DFT results

r2SCAN predicts that InGa4P2As3 (space group R3m) has a harmonic average of the effective mass of holes over crystal directions of 0.153 m_0.

MS-B86bl gives CaCdNH (space group P63mc) a harmonic average of the effective mass of holes over crystal directions of 0.905 m_0.

PBEsol predicts that BaSr3Mg2As2P2 (space group Cm) has a harmonic average of the effective mass of holes over crystal directions of 0.426 m_0, a maximum zone-centre phonon frequency ω_max of the modelled cell of 311.3 cm-1 and a formation energy referenced to the Cm phases of BaSr3Mg2As4 and BaSr3Mg2P4 of -4.591 meV/atom.

r2SCAN+SOC predicts that Fr2TlScCl6 (space group Fm-3m) has a harmonic average of the effective mass of holes over crystal directions of 0.719 m_0.

r2SCAN predicts that K2Cd2OSe2 (space group C2/m) has a harmonic average of the effective mass of holes over crystal directions of 0.631 m_0 and a maximum zone-centre phonon frequency ω_max of the modelled cell of 580.1 cm-1.

r2SCAN predicts that Ti2N2O (space group Cmc21) (remark: doubtful) has a harmonic average of the effective mass of holes over crystal directions of 2.061 m_0.

SCAN gives AlInGa2O6 (space group Cm) (remark: doubtful) a harmonic average of the effective mass of holes over crystal directions of 1.537 m_0.

PBEsol gives CdSn2ZnO4 (space group Pm) a harmonic average of the effective mass of holes over crystal directions of 0.629 m_0, a Voigt–Reuss–Hill shear modulus of 30.21 GPa, a VRH Young's modulus of 78.01 GPa, an isotropic Poisson ratio (VRH) of 0.291, a polycrystalline longitudinal elastic wave velocity vl of 3.963 km/s and a transverse elastic wave velocity in the polycrystal of 2.151 km/s.